DFT results

Q: What does r²SCAN+DMFT at 600 K with a fixed double counting, paramagnetic, with an assumed rate for phonons give for rhombohedral Ni<sub>6</sub>Rh<sub>7</sub> [No. 166] (remark: with mostly assumed scattering)?
A: The dc resistivity ρ at T = 600 K (DMFT) is 39 micro-ohm cm.

Q: What does r²SCAN+DMFT at 600 K with a fixed double counting, paramagnetic, with an assumed rate for phonons give for orthorhombic Co<sub>5</sub>Sc<sub>6</sub> [No. 71] (remark: with mostly assumed scattering)?
A: The dc resistivity ρ at T = 600 K (DMFT) is 56 micro-ohm cm and the Seebeck coefficient S at T = 600 K from dynamical mean-field theory is -9.4 μV K⁻¹.

Q: What does r²SCAN+DMFT at 600 K with a fixed double counting, paramagnetic, with an assumed rate for phonons give for monoclinic Fe<sub>2</sub>Ga<sub>3</sub>Mn [No. 12] (double counting: fixed, bands: r2scan, kelvin: 600)?
A: The dc resistivity ρ at T = 600 K (DMFT) is 165 micro-ohm cm and the Seebeck coefficient S of the paramagnetic phase at T = 600 K from DMFT is -2 μV K⁻¹.

Q: What does r²SCAN+DMFT at 600 K with a fixed double counting, paramagnetic, with an assumed rate for phonons give for fcc Os (remark: with mostly assumed scattering)?
A: The dc resistivity ρ at T = 600 K (DMFT) is 7.00 micro-ohm cm and the Seebeck coefficient S at T = 600 K from dynamical mean-field theory is 2.2 μV K⁻¹.

Q: What does r²SCAN+DMFT at 600 K with a fixed double counting, paramagnetic, with an assumed rate for phonons give for FeGaGe [Fddd]?
A: The dc resistivity ρ at T = 600 K (DMFT) is 100 micro-ohm cm.

Task: estimate the r²SCAN+DMFT at 600 K with a fixed double counting, paramagnetic, with an assumed rate for phonons result for Co2GaGe [Fm-3m] (double counting: fixed, bands: r2scan, kelvin: 600) (remark: with mostly assumed scattering).
Answer: dc resistivity ρ at T = 600 K (DMFT) 62 micro-ohm cm

Task: estimate the r²SCAN+DMFT at 600 K with a fixed double counting, paramagnetic, with an assumed rate for phonons result for Fe4Pd5 [I4/mmm].
Answer: dc resistivity ρ at T = 600 K (DMFT) 108 micro-ohm cm and Seebeck coefficient S at T = 600 K from dynamical mean-field theory -9.6 μV K⁻¹

Task: estimate the r²SCAN+DMFT at 600 K with a fixed double counting, paramagnetic, with an assumed rate for phonons result for Mn2As [P4/nmm].
Answer: dc resistivity ρ at T = 600 K (DMFT) 269 micro-ohm cm and Seebeck coefficient S of the paramagnetic phase at T = 600 K from DMFT -7 μV K⁻¹

Q: What does r²SCAN+DMFT at 600 K with a fixed double counting, paramagnetic, with an assumed rate for phonons give for orthorhombic GeMn<sub>8</sub> [No. 69]?
A: The dc resistivity ρ at T = 600 K (DMFT) is 156 micro-ohm cm and the Seebeck coefficient S of the paramagnetic phase at T = 600 K from DMFT is -1 μV K⁻¹.

Q: What does r²SCAN+DMFT at 600 K with a fixed double counting, paramagnetic, with an assumed rate for phonons give for orthorhombic Al<sub>6</sub>Fe<sub>6</sub>Sc [No. 71]?
A: The dc resistivity ρ at T = 600 K (DMFT) is 132 micro-ohm cm and the Seebeck coefficient S of the paramagnetic phase at T = 600 K from DMFT is 0.0 μV K⁻¹.

Task: estimate the r²SCAN+DMFT at 600 K with a fixed double counting, paramagnetic, with an assumed rate for phonons result for cubic CoFe<sub>2</sub>Ga [No. 216].
Answer: dc resistivity ρ at T = 600 K (DMFT) 197 micro-ohm cm and Seebeck coefficient S at T = 600 K from dynamical mean-field theory -11.5 μV K⁻¹

Q: What does r²SCAN+DMFT at 600 K with a fixed double counting, paramagnetic, with an assumed rate for phonons give for orthorhombic Al<sub>6</sub>Fe<sub>6</sub>Hf [No. 71]?
A: The dc resistivity ρ at T = 600 K (DMFT) is 134 micro-ohm cm and the Seebeck coefficient S of the paramagnetic phase at T = 600 K from DMFT is 0.0 μV K⁻¹.

Task: estimate the r²SCAN+DMFT at 600 K with a fixed double counting, paramagnetic, with an assumed rate for phonons result for orthorhombic B<sub>2</sub>CoFe [No. 26].
Answer: dc resistivity ρ at T = 600 K (DMFT) 148 micro-ohm cm

Q: What does r²SCAN+DMFT at 600 K with a fixed double counting, paramagnetic, with an assumed rate for phonons give for Heusler AlMnPd<sub>2</sub> [No. 225]?
A: The dc resistivity ρ at T = 600 K (DMFT) is 62 micro-ohm cm and the Seebeck coefficient S at T = 600 K from dynamical mean-field theory is 28.1 μV K⁻¹.

Q: What does r²SCAN+DMFT at 600 K with a fixed double counting, paramagnetic, with an assumed rate for phonons give for rhombohedral Co<sub>8</sub>GaHf<sub>3</sub> [No. 160] (remark: with mostly assumed scattering)?
A: The dc resistivity ρ at T = 600 K (DMFT) is 94 micro-ohm cm and the Seebeck coefficient S at T = 600 K from dynamical mean-field theory is -12 μV K⁻¹.

Q: What does r²SCAN+DMFT at 600 K with a fixed double counting, paramagnetic, with an assumed rate for phonons give for orthorhombic Co<sub>5</sub>GaMn<sub>6</sub> [No. 65]?
A: The dc resistivity ρ at T = 600 K (DMFT) is 145 micro-ohm cm and the Seebeck coefficient S of the paramagnetic phase at T = 600 K from DMFT is 7 μV K⁻¹.

Task: estimate the r²SCAN+DMFT at 600 K with a fixed double counting, paramagnetic, with an assumed rate for phonons result for orthorhombic AlB<sub>4</sub>Cr<sub>3</sub> [No. 47] (remark: with mostly assumed scattering).
Answer: dc resistivity ρ at T = 600 K (DMFT) 86 micro-ohm cm and Seebeck coefficient S at T = 600 K from dynamical mean-field theory -3.6 μV K⁻¹

Task: estimate the r²SCAN+DMFT at 600 K with a fixed double counting, paramagnetic, with an assumed rate for phonons result for monoclinic Cr3Se4 [C2/m].
Answer: dc resistivity ρ at T = 600 K (DMFT) 468 micro-ohm cm and Seebeck coefficient S at T = 600 K from dynamical mean-field theory -6.2 μV K⁻¹

Task: estimate the r²SCAN+DMFT at 600 K with a fixed double counting, paramagnetic, with an assumed rate for phonons result for orthorhombic AsMn<sub>3</sub> [No. 63].
Answer: dc resistivity ρ at T = 600 K (DMFT) 231 micro-ohm cm and Seebeck coefficient S at T = 600 K from dynamical mean-field theory -8.5 μV K⁻¹

Q: What does r²SCAN+DMFT at 600 K with a fixed double counting, paramagnetic, with an assumed rate for phonons give for tetragonal Co<sub>4</sub>Sc<sub>5</sub>Zr [No. 123] (double counting: fixed, bands: r2scan, kelvin: 600) (remark: with mostly assumed scattering)?
A: The dc resistivity ρ at T = 600 K (DMFT) is 64.4 micro-ohm cm and the Seebeck coefficient S of the paramagnetic phase at T = 600 K from DMFT is -30 μV K⁻¹.

Task: estimate the r²SCAN+DMFT at 600 K with a fixed double counting, paramagnetic, with an assumed rate for phonons result for Fe6ErGe6 [P6/mmm, No. 191].
Answer: dc resistivity ρ at T = 600 K (DMFT) 116 micro-ohm cm

Q: What does r²SCAN+DMFT at 600 K with a fixed double counting, paramagnetic, with an assumed rate for phonons give for rhombohedral CoFe<sub>6</sub>Si [No. 166] (double counting: fixed, bands: r2scan, kelvin: 600)?
A: The dc resistivity ρ at T = 600 K (DMFT) is 99.4 micro-ohm cm and the Seebeck coefficient S of the paramagnetic phase at T = 600 K from DMFT is 5 μV K⁻¹.

Task: estimate the r²SCAN+DMFT at 600 K with a fixed double counting, paramagnetic, with an assumed rate for phonons result for cubic CGaMn<sub>3</sub> [No. 221].
Answer: dc resistivity ρ at T = 600 K (DMFT) 195 micro-ohm cm and Seebeck coefficient S at T = 600 K from dynamical mean-field theory 3.6 μV K⁻¹

Task: estimate the r²SCAN+DMFT at 600 K with a fixed double counting, paramagnetic, with an assumed rate for phonons result for G-phase Co<sub>16</sub>Ge<sub>7</sub>Nb<sub>6</sub> (remark: with mostly assumed scattering).
Answer: dc resistivity ρ at T = 600 K (DMFT) 189 micro-ohm cm and Seebeck coefficient S of the paramagnetic phase at T = 600 K from DMFT -17 μV K⁻¹